Compound; Case; Functional; Remark; Result
the reaction HCOOH* → HCO* + OH* on Mo(321) precovered with 3.6 N(CH3)2 per nm²; 1.11 nm² cell; optB88-vdW//rev-vdW-DF2; "the same calculation in rev-vdW-DF2 missed its lab check on clean surfaces' barriers; any barrier to entering the layer is left out; only an estimate, as no saddle converged"; TS energy vs. gas-phase reactant -1.41 eV
reaction Ru(hfac)2(CO)2* → Ru(hfac)2(CO)* + CO* on Ru(0001) precovered with 5.0 O per nm²; 1.59 nm² cell, hfac: hexafluoroacetylacetonate; rev-vdW-DF2; "this method missed its lab check on clean surfaces' barriers; any barrier to entering the layer is left out"; TS energy vs. gas-phase reactant -2.13 eV
reaction Rh(EtCp)(cod)* → Rh(cyclo[C(CHCH3)CHCHCHCH])(cod)* + H* on Rh(211) precovered with 1.1 (EtCp) per nm²; 1.78 nm² cell, cod: 1,5-cyclooctadiene; optB88-vdW//rev-vdW-DF2; the same calculation in rev-vdW-DF2 missed its lab check on clean surfaces' barriers; "TS energy vs. gas-phase reactant -1.88 eV; change in transition-state energy from the clean surface, with both energies relative to the gas 0.71 eV"
surface reaction Ir(CH2CHCH2)3_ads → Ir(CH2CHCH2)2(CH2CCH2)_ads + H_ads on Ir(211) with 5.5 × 10¹⁴ cm⁻² of preadsorbed H; A = 1.82 nm²; r²SCAN+rVV10//rev-vdW-DF2; "the same calculation in rev-vdW-DF2 missed its lab check on clean surfaces' barriers; any barrier to entering the layer is left out"; TS energy vs. gas-phase reactant -3.54 eV